rev-vdW-DF2//r2SCAN+rVV10 gives the reaction Ge2H6(g) → Ge2H5* + H* (dissociative adsorption) at neighbouring atoms of two dimers in one row (bare Si and bare Si) on H/Si(001)-(2×1), H-covered everywhere but the reaction site (in-plane supercell area 2.36 nm²) (remark: not checked against measurements) an adsorption energy before reaction (negative if bound) of -0.45 eV and an energy change on going from the separated reactants to the product of -2.72 eV. rev-vdW-DF2//r2SCAN+rVV10 gives the etch step (*O)3SiF + H2O(g) → (*O)2SiF(OH) + *OH (H2O breaking the Si-O back bond) on a-SiO2 with 4.1 OH/nm² (starting geometry around one Si atom: Si-F bond of 1.59 Å, Si-O bonds of 1.60, 1.63 and 1.63 Å, in a cell of 1.45 nm²) (remark: not checked against measurements; one patch of a glass that a learned potential made; one site of one small amorphous model; the reference surface relaxed to a lower form; the surface is metastable, as it has a lower form) an adsorption energy before reaction (negative if bound) of -0.69 eV, an energy change from the separated reactants to the product of -1.12 eV and a reaction energy ΔE = E(product) − E(separated reactants), most favorable site found of -1.17 eV.